Simulation summary

* Cr2 Ga1 Sc1 [No. 139]: r²SCAN+rVV10 largest atom-resolved magnetic moment 3.56 μ_B, volume magnetization μ$_{0M}$ 0.00 T, FM stabilisation energy against the most favourable competing order -473.5 meV per magnetic atom
* Ba1 Bi1 Pt1 [No. 194]: r²SCAN+rVV10 (remark: the magnetic order is undecided) largest atom-resolved magnetic moment 0.09 μ_B, volume magnetization μ$_{0M}$ 0.03 T, magnitude of the spin polarisation of the Fermi-level density of states 48 %, FM stabilisation energy against the most favourable competing order 4 meV per magnetic atom